crystal, space group, system, functional, frequency below which heat is carried (50%) [cm-1], frequency below which heat is carried (90%) [cm-1]
triclinic CuFO3Ta, "P-1, No. 2", at 600 K, DFT (r2SCAN), 57, 285
Li2BaMg(PO4)2, P-3, at 300 K, DFT (r2SCAN), 58, 231